Relaxed structures from a DFT study of the As vacancy at the As core of the perfect 60° dislocation in GaAs (F-43m)

They can include metastable forms and reference structures, such as a clean host or a free molecule. Learned potentials proposed many of the starting structures, and made any amorphous part.

The defect in the dipole's cell (As287Ga288, charge -1), relaxed in r2SCAN:
575
Lattice="18.9511 -19.7375 -0.8986 22.6495 19.7375 0.508 0 0 16.0337" pbc="T T T"
As 24.829 -0.431 -0.217
As 23.022 -3.709 0.024
Ga 18.33 -2.892 0.015
Ga 25.326 -2.87 0.024
Ga 23.185 -6.173 0.149
As 16.092 -3.75 0.093
As 20.641 -16.863 0.203
Ga 23.024 -16.03 0.197
As 23.187 -13.561 0.233
As 25.607 -10.277 0.235
Ga 20.931 -9.454 0.223
As 20.879 -6.993 0.168
As 27.961 -6.928 0.214
Ga 16.273 -6.182 0.221
As 30.339 -3.439 0.194
Ga 16.122 -16.032 0.262
As 16.275 -13.578 0.32
Ga 25.552 -12.77 0.252
Ga 18.581 -12.741 0.261
As 18.626 -10.286 0.264
Ga 27.955 -9.452 0.277
Ga 30.301 -6 0.278
Ga 11.794 -2.615 0.307
Ga 14.072 -9.464 0.377
As 14.016 -7.045 0.377
As 11.786 -10.269 0.502
Ga 32.876 -2.739 0.494
Ga 9.55 -6.177 0.604
As 7.234 -6.954 0.707
As 9.611 -3.752 0.676
As 40.419 -0.439 0.657
As 33.498 -0.314 0.735
Ga 35.91 0.449 0.689
Ga 5.188 -2.844 0.845
As 36.458 2.874 0.833
Ga 8.225 0.293 0.905
As 5.758 -0.44 1.039
Ga 1.193 0.438 1.039
Ga 32.136 3.982 1.006
Ga 34.444 7.062 0.954
As 8.798 2.735 1.139
As 29.9 3.122 1.144
As 32.131 6.372 1.055
Ga 27.575 7.114 1.238
Ga 29.851 10.361 1.155
Ga 11.32 3.404 1.273
As 11.307 5.966 1.262
Ga 13.638 6.884 1.332
As 13.653 9.417 1.28
As 27.554 9.541 1.251
Ga 22.972 10.284 1.347
Ga 25.339 13.598 1.328
Ga 25.449 3.76 1.415
As 18.397 6.141 1.416
As 25.326 6.209 1.353
Ga 20.703 6.979 1.405
As 20.666 9.44 1.377
Ga 15.993 10.253 1.351
As 16.06 12.746 1.355
As 23.031 12.74 1.374
Ga 18.419 13.549 1.395
As 25.515 16.046 1.406
As 16.248 2.807 1.488
As 23.216 2.868 1.511
Ga 18.545 3.678 1.501
As 18.617 16.016 1.454
Ga 20.994 16.861 1.459
As 14.542 -0.573 1.678
Ga 16.735 0.383 1.719
Ga 23.626 0.427 1.744
As 21.373 -0.438 1.77
As 28.278 -0.354 1.778
As 19.529 -3.719 2.037
Ga 21.801 -2.88 1.999
As 26.61 -3.658 2.072
Ga 14.969 -2.953 2.133
Ga 28.953 -2.77 2.127
Ga 30.267 0.916 2.069
Ga 19.536 -16.024 2.215
Ga 22.041 -12.736 2.238
As 22.095 -10.27 2.229
Ga 24.426 -9.455 2.229
As 17.426 -7.012 2.226
As 24.393 -6.978 2.168
Ga 19.704 -6.172 2.165
Ga 26.721 -6.141 2.194
As 17.197 -16.883 2.252
As 19.71 -13.565 2.257
Ga 15.181 -12.72 2.338
As 29.119 -10.333 2.301
Ga 17.487 -9.456 2.272
As 31.477 -6.898 2.312
As 12.742 -3.788 2.311
As 15.2 -10.286 2.366
Ga 12.872 -6.203 2.379
Ga 10.64 -9.472 2.518
Ga 33.853 -6.129 2.454
As 34.013 -3.64 2.504
As 10.62 -7.069 2.572
Ga 36.449 -2.863 2.565
Ga 6.097 -6.174 2.733
Ga 8.509 -3.035 2.742
As 36.964 -0.43 2.681
Ga 39.349 0.421 2.67
As 6.2 -3.748 2.822
Ga 32.57 0.739 2.782
Ga 35.461 3.801 2.857
As 35.538 6.224 2.936
As 9.103 -0.674 3.019
As 2.283 -0.416 3.028
Ga 4.678 0.428 3.035
As 33.17 3.096 2.978
As 5.202 2.862 3.098
Ga 7.646 3.616 3.129
Ga 30.998 7.142 3.08
As 30.971 9.546 3.135
Ga 28.76 3.922 3.165
As 7.754 6.11 3.164
As 28.721 6.331 3.224
Ga 10.137 6.868 3.242
As 12.674 2.697 3.335
As 24.12 9.467 3.343
Ga 12.487 10.302 3.263
Ga 26.403 10.326 3.269
As 26.445 12.76 3.314
As 26.599 2.923 3.425
Ga 14.988 3.623 3.447
As 14.877 6.111 3.367
As 21.883 6.164 3.414
Ga 17.201 6.959 3.407
Ga 24.162 7.018 3.359
As 17.178 9.438 3.366
Ga 19.506 10.261 3.381
As 19.572 12.728 3.396
Ga 21.903 13.565 3.388
Ga 24.44 16.891 3.424
Ga 13.208 0.237 3.515
As 19.767 2.856 3.533
Ga 22.038 3.708 3.499
As 22.1 16.023 3.451
Ga 20.182 0.411 3.745
Ga 27.048 0.505 3.73
As 17.934 -0.451 3.77
As 24.831 -0.43 3.792
As 23.024 -3.707 4.032
Ga 18.36 -2.885 4.029
Ga 25.329 -2.869 4.033
As 16.133 -3.772 4.13
As 20.644 -16.862 4.21
Ga 23.026 -16.03 4.205
As 23.189 -13.561 4.241
As 25.608 -10.277 4.244
Ga 20.931 -9.453 4.231
As 20.881 -6.993 4.176
As 27.962 -6.927 4.222
Ga 16.282 -6.205 4.24
Ga 23.187 -6.171 4.157
As 30.339 -3.438 4.202
Ga 16.121 -16.032 4.268
As 16.274 -13.577 4.327
Ga 25.554 -12.769 4.262
Ga 18.58 -12.74 4.268
As 18.626 -10.285 4.271
Ga 27.956 -9.45 4.287
Ga 30.302 -5.999 4.286
Ga 14.067 -9.453 4.378
As 14.011 -7.029 4.371
Ga 11.675 -3.026 4.375
As 11.164 -0.652 4.373
As 11.782 -10.26 4.501
Ga 32.875 -2.739 4.502
Ga 9.481 -6.337 4.611
As 7.169 -7.03 4.718
As 9.482 -3.958 4.716
As 40.427 -0.436 4.662
As 33.496 -0.314 4.742
Ga 35.907 0.45 4.696
As 36.456 2.874 4.84
Ga 5.196 -2.848 4.854
As 5.737 -0.434 5.048
Ga 8.173 0.346 5.018
Ga 1.206 0.438 5.036
Ga 32.136 3.985 5.013
Ga 34.442 7.069 4.958
As 8.831 2.759 5.141
As 32.13 6.375 5.061
As 29.9 3.123 5.152
Ga 27.562 7.09 5.246
Ga 29.818 10.302 5.164
Ga 11.368 3.443 5.296
As 11.318 5.995 5.274
Ga 13.652 6.914 5.347
As 13.658 9.438 5.292
As 27.526 9.509 5.259
Ga 25.343 13.598 5.335
Ga 25.444 3.751 5.423
As 18.406 6.151 5.425
As 25.314 6.197 5.361
Ga 20.71 6.984 5.416
As 20.672 9.446 5.385
Ga 16.001 10.267 5.362
Ga 22.977 10.287 5.355
As 23.036 12.743 5.381
As 16.064 12.757 5.364
Ga 18.424 13.556 5.403
As 25.52 16.047 5.409
As 16.259 2.831 5.496
As 23.211 2.863 5.52
Ga 18.558 3.685 5.515
As 18.62 16.021 5.462
Ga 20.998 16.864 5.465
As 14.47 -0.539 5.626
Ga 16.697 0.386 5.717
As 21.383 -0.441 5.786
As 28.276 -0.354 5.789
Ga 23.633 0.425 5.757
Ga 21.811 -2.883 6.012
As 19.539 -3.721 6.053
As 26.612 -3.658 6.082
Ga 14.944 -2.936 6.097
Ga 28.954 -2.77 6.136
Ga 30.267 0.917 6.077
Ga 19.534 -16.023 6.22
Ga 22.04 -12.734 6.244
As 22.096 -10.269 6.237
Ga 24.426 -9.453 6.237
As 17.433 -7.022 6.242
As 24.394 -6.977 6.177
Ga 19.709 -6.175 6.175
Ga 26.723 -6.142 6.204
As 17.196 -16.881 6.259
As 19.709 -13.565 6.264
Ga 15.18 -12.719 6.343
As 29.12 -10.327 6.313
Ga 17.488 -9.464 6.283
As 31.477 -6.893 6.323
As 15.198 -10.284 6.367
Ga 12.877 -6.255 6.405
As 12.753 -3.846 6.383
Ga 10.64 -9.501 6.535
Ga 33.854 -6.125 6.465
As 34.013 -3.637 6.513
As 10.615 -7.104 6.59
Ga 36.449 -2.862 6.572
Ga 6.081 -6.194 6.748
As 36.962 -0.429 6.687
Ga 39.346 0.422 6.671
As 6.169 -3.765 6.842
Ga 8.475 -3.079 6.769
Ga 32.57 0.739 6.791
Ga 35.46 3.803 6.863
As 35.536 6.227 6.941
As 2.279 -0.414 7.034
As 33.17 3.096 6.985
As 9.064 -0.712 7.066
Ga 4.667 0.432 7.053
As 5.208 2.863 7.105
Ga 7.66 3.616 7.145
Ga 30.995 7.13 7.091
As 30.965 9.53 7.146
Ga 28.757 3.915 7.175
As 7.759 6.11 7.173
As 28.716 6.322 7.233
Ga 10.141 6.878 7.258
Ga 12.488 10.31 7.277
Ga 26.395 10.316 7.281
As 26.43 12.75 7.326
As 12.672 2.699 7.351
As 26.595 2.919 7.435
As 14.878 6.116 7.378
As 21.881 6.161 7.426
Ga 17.204 6.962 7.416
Ga 24.159 7.012 7.37
As 17.179 9.441 7.375
As 24.114 9.461 7.354
Ga 19.508 10.263 7.39
As 19.573 12.729 7.404
Ga 21.904 13.566 7.395
Ga 24.443 16.891 7.429
Ga 13.159 0.232 7.504
As 19.766 2.855 7.547
Ga 14.99 3.628 7.457
Ga 22.037 3.705 7.51
As 22.102 16.024 7.457
Ga 20.17 0.409 7.747
Ga 27.045 0.503 7.743
As 17.916 -0.449 7.765
As 24.828 -0.432 7.807
As 23.028 -3.709 8.045
Ga 18.347 -2.885 8.031
Ga 25.331 -2.87 8.044
As 16.112 -3.758 8.114
As 20.641 -16.862 8.213
Ga 23.023 -16.025 8.21
As 23.188 -13.558 8.247
Ga 20.931 -9.456 8.24
As 20.883 -6.995 8.186
As 27.963 -6.93 8.234
Ga 16.275 -6.198 8.241
Ga 23.188 -6.174 8.167
As 30.339 -3.439 8.212
Ga 16.12 -16.031 8.277
As 16.272 -13.576 8.335
Ga 25.554 -12.767 8.27
Ga 18.581 -12.745 8.277
As 18.628 -10.291 8.281
As 25.608 -10.276 8.252
Ga 27.958 -9.455 8.302
Ga 30.303 -6.001 8.298
Ga 14.072 -9.476 8.391
As 14.017 -7.057 8.391
Ga 11.648 -3.019 8.412
As 11.128 -0.648 8.417
As 11.784 -10.275 8.518
Ga 32.876 -2.738 8.512
Ga 9.477 -6.355 8.625
As 7.163 -7.04 8.73
As 9.468 -3.975 8.74
As 40.415 -0.437 8.664
Ga 35.91 0.451 8.705
As 33.498 -0.313 8.752
As 36.455 2.877 8.849
Ga 5.174 -2.854 8.875
Ga 1.185 0.441 9.037
Ga 32.136 3.98 9.022
Ga 34.443 7.058 8.971
As 5.708 -0.439 9.065
Ga 8.146 0.32 9.07
As 32.13 6.368 9.072
As 8.821 2.74 9.156
As 29.9 3.118 9.161
Ga 29.814 10.293 9.173
Ga 11.356 3.431 9.318
As 11.314 5.987 9.286
Ga 27.558 7.084 9.256
As 13.656 9.434 9.303
As 27.521 9.503 9.27
Ga 25.332 13.592 9.348
Ga 25.44 3.746 9.434
As 18.4 6.147 9.435
As 25.31 6.191 9.372
Ga 13.648 6.908 9.361
Ga 20.705 6.979 9.426
As 20.666 9.441 9.395
Ga 15.999 10.264 9.372
Ga 22.971 10.282 9.366
As 23.027 12.738 9.392
As 16.063 12.755 9.373
Ga 18.423 13.554 9.412
As 25.504 16.042 9.422
As 16.247 2.825 9.508
As 23.205 2.86 9.533
Ga 18.546 3.68 9.526
As 18.619 16.02 9.469
Ga 20.996 16.862 9.471
As 14.463 -0.547 9.62
Ga 16.687 0.377 9.722
As 21.359 -0.442 9.799
As 28.278 -0.356 9.797
Ga 23.615 0.421 9.768
Ga 21.803 -2.883 10.017
As 19.532 -3.721 10.054
As 26.612 -3.66 10.092
Ga 14.942 -2.938 10.099
Ga 28.954 -2.772 10.146
Ga 30.269 0.913 10.086
Ga 19.537 -16.027 10.23
As 22.095 -10.272 10.247
Ga 24.426 -9.456 10.246
As 17.429 -7.021 10.242
As 24.394 -6.979 10.186
Ga 19.705 -6.175 10.182
Ga 26.722 -6.142 10.213
As 17.197 -16.882 10.267
As 19.71 -13.568 10.274
Ga 22.041 -12.738 10.254
As 29.12 -10.345 10.327
Ga 17.488 -9.464 10.288
As 31.477 -6.901 10.333
Ga 15.181 -12.723 10.356
As 15.199 -10.29 10.385
Ga 12.876 -6.265 10.413
As 12.757 -3.859 10.388
Ga 10.639 -9.503 10.548
Ga 33.852 -6.131 10.475
As 34.014 -3.641 10.522
As 10.613 -7.107 10.605
Ga 36.451 -2.864 10.582
As 36.966 -0.431 10.697
Ga 39.351 0.421 10.684
Ga 6.074 -6.197 10.76
Ga 8.465 -3.084 10.793
Ga 32.571 0.738 10.802
As 6.158 -3.77 10.856
Ga 35.46 3.801 10.875
As 2.241 -0.416 11.036
Ga 4.609 0.443 11.045
As 33.169 3.096 10.996
As 35.536 6.224 10.956
As 8.993 -0.715 11.127
As 5.193 2.864 11.107
Ga 30.995 7.128 11.1
Ga 7.645 3.615 11.152
Ga 28.758 3.913 11.183
As 7.753 6.107 11.178
As 28.717 6.32 11.242
As 30.965 9.528 11.155
Ga 10.141 6.849 11.282
Ga 12.485 10.297 11.291
Ga 26.391 10.312 11.291
As 26.425 12.745 11.336
As 12.653 2.675 11.374
As 26.597 2.917 11.443
As 14.867 6.102 11.391
As 21.874 6.155 11.437
Ga 17.192 6.951 11.426
Ga 24.153 7.007 11.381
As 17.173 9.431 11.386
As 24.109 9.456 11.364
Ga 19.501 10.256 11.4
As 19.568 12.723 11.414
Ga 21.898 13.561 11.407
Ga 24.428 16.887 11.441
Ga 13.163 0.211 11.514
Ga 14.966 3.612 11.471
Ga 22.025 3.698 11.522
As 22.092 16.019 11.467
As 19.75 2.849 11.56
Ga 27.046 0.501 11.747
As 17.872 -0.457 11.792
As 24.828 -0.434 11.809
Ga 20.136 0.402 11.764
Ga 18.346 -2.886 12.034
As 16.12 -3.772 12.105
As 23.022 -3.71 12.051
Ga 25.326 -2.872 12.051
As 20.641 -16.864 12.226
Ga 23.024 -16.033 12.223
Ga 20.93 -9.455 12.248
As 20.88 -6.995 12.193
As 27.962 -6.929 12.241
Ga 16.276 -6.205 12.246
Ga 23.185 -6.174 12.174
As 30.34 -3.44 12.221
Ga 16.122 -16.034 12.286
As 16.275 -13.579 12.345
As 23.188 -13.563 12.258
Ga 25.553 -12.771 12.278
Ga 18.581 -12.743 12.286
As 18.626 -10.288 12.289
As 25.607 -10.279 12.26
Ga 27.956 -9.453 12.306
Ga 30.302 -6.001 12.305
Ga 14.07 -9.468 12.405
As 14.014 -7.048 12.407
Ga 11.641 -3.031 12.404
As 11.117 -0.664 12.372
As 11.782 -10.268 12.534
Ga 32.877 -2.74 12.52
Ga 9.476 -6.335 12.637
As 7.167 -7.036 12.738
As 40.421 -0.439 12.681
Ga 35.912 0.449 12.714
As 9.457 -3.961 12.768
As 33.5 -0.315 12.76
Ga 5.16 -2.856 12.888
As 36.458 2.874 12.858
As 5.621 -0.435 13.047
Ga 32.137 3.983 13.033
Ga 34.442 7.063 12.983
Ga 1.195 0.437 13.062
As 32.13 6.373 13.083
Ga 8.018 0.261 13.153
As 8.763 2.695 13.151
As 29.9 3.123 13.172
Ga 29.816 10.298 13.181
As 11.303 5.915 13.308
Ga 27.56 7.087 13.263
As 13.648 9.406 13.315
As 27.524 9.505 13.278
Ga 11.297 3.302 13.365
Ga 25.442 3.747 13.44
As 18.387 6.129 13.445
As 25.313 6.192 13.379
Ga 13.622 6.866 13.378
Ga 20.694 6.97 13.437
As 20.661 9.432 13.404
Ga 15.988 10.247 13.383
Ga 22.967 10.277 13.377
As 16.058 12.743 13.383
As 23.025 12.733 13.402
Ga 18.417 13.547 13.422
Ga 25.331 13.59 13.359
As 25.494 16.038 13.432
As 16.217 2.795 13.521
As 23.209 2.86 13.538
Ga 18.522 3.662 13.542
As 18.617 16.015 13.48
Ga 20.993 16.86 13.484
As 14.36 -0.566 13.715
As 21.37 -0.445 13.794
As 28.278 -0.354 13.804
Ga 16.607 0.348 13.758
Ga 23.622 0.421 13.769
Ga 21.798 -2.885 14.025
As 19.524 -3.72 14.064
As 26.61 -3.659 14.098
Ga 14.94 -2.946 14.068
Ga 30.269 0.914 14.088
Ga 19.536 -16.026 14.24
As 24.393 -6.979 14.194
Ga 19.703 -6.173 14.188
Ga 26.72 -6.142 14.22
Ga 28.953 -2.771 14.153
As 17.197 -16.883 14.277
As 19.709 -13.567 14.283
Ga 22.041 -12.737 14.263
As 22.095 -10.271 14.255
As 29.118 -10.338 14.328
Ga 17.487 -9.459 14.299
Ga 24.425 -9.456 14.254
As 17.426 -7.015 14.255
As 31.476 -6.9 14.339
Ga 15.182 -12.722 14.364
As 15.2 -10.289 14.393
Ga 12.868 -6.246 14.43
As 12.751 -3.838 14.395
Ga 33.851 -6.13 14.481
As 34.013 -3.641 14.53
Ga 10.638 -9.485 14.563
As 10.613 -7.086 14.618
Ga 36.449 -2.864 14.591
As 36.965 -0.431 14.707
Ga 39.349 0.42 14.695
Ga 6.096 -6.163 14.765
Ga 8.476 -2.898 14.779
Ga 32.571 0.738 14.808
As 6.202 -3.738 14.855
Ga 35.462 3.8 14.883
As 9.277 -0.62 14.99
As 33.17 3.095 15.004
As 35.538 6.223 14.963
As 2.26 -0.418 15.064
Ga 4.645 0.429 15.092
As 5.198 2.859 15.124
Ga 30.996 7.138 15.111
Ga 7.652 3.614 15.153
Ga 28.758 3.92 15.193
As 7.752 6.107 15.188
As 30.968 9.54 15.165
As 28.719 6.328 15.251
Ga 10.137 6.861 15.266
Ga 12.485 10.3 15.291
Ga 26.402 10.326 15.299
As 26.445 12.761 15.344
As 12.529 2.361 15.426
As 14.822 5.995 15.397
As 21.882 6.16 15.442
Ga 17.153 6.896 15.433
Ga 24.16 7.015 15.387
As 17.154 9.393 15.393
As 24.119 9.464 15.372
Ga 19.486 10.236 15.407
As 19.56 12.71 15.422
Ga 21.892 13.555 15.415
As 26.598 2.922 15.451
Ga 14.862 3.447 15.486
Ga 22.035 3.703 15.526
As 22.091 16.015 15.478
Ga 24.43 16.886 15.456
As 19.763 2.85 15.56
As 17.909 -0.458 15.775
Ga 12.927 -0.338 15.761
Ga 20.162 0.403 15.755
Ga 27.047 0.504 15.755
